Calculated properties

Crystal	Space group	Functional	Result
As2BaMg	Fmm2, #42	r²SCAN+rVV10	density 4.79 g/cm³
C10H11CdNO8	P-1, #2	r²SCAN+rVV10	electron mass (at 13° from [110]) 2.2 m_e; electron mass (at 2° from [1−10]) 6.8 m_e
BaF4H2O2Te	Pmn21, #31	r2SCAN	energy of formation -2.27 eV/atom
B2CrMo	Amm2, #38	r2SCAN	largest spin moment within a sphere 1.48 μB
ErNaO6Si2	C2/c, #15	r2SCAN	electron mass (at 8° from c) 0.44 m_e; electron mass (across that direction) 0.47 m_e
CaMg2Se3	Immm, #71	r2SCAN	energy above hull 38 meV/atom; cohesive energy 3.90 eV/atom; density 4.02 g/cm³
MgNiO6Y2	R-3, #148	r²SCAN+U	electrons per atom (filled shells, Y 4d) 1.2; band centre from the valence band top (filled shells, Y 4d) -2.66 eV; electrons per atom (filled shells, Ni 3d) 7.9; band centre from the valence band top (filled shells, Ni 3d) -3.79 eV; electrons per atom (filled shells, O 2p) 5.0; band centre from the valence band top (filled shells, O 2p) -2.28 eV
hexagonal InSc3	P63/mmc, #194	r2SCAN	interband ε2 (3 eV) 11; interband ε2 (5 eV) 8.6
As2La3Sb	Immm, #71	r²SCAN+rVV10	quadrupole coupling size (As) 10.3 MHz; highest NQR line (As) 5.14 MHz
Al2CaIn2Ir	Pmma, #51	r2SCAN	electrons per atom (filled shells, Al 3p) 2.2; band centre from the Fermi level (filled shells, Al 3p) -3.81 eV
Pd9Pt2Zn	P4/mmm	r2SCAN	states at the Fermi level 1.24 per eV per atom
Ta2Nb3Mo2	C2/m	r2SCAN	states at the Fermi level per eV per atom of its element (Ta 5d) 0.85; states at the Fermi level per eV per atom of its element (Nb 4d) 0.86; states at the Fermi level per eV per atom of its element (Mo 4d) 0.55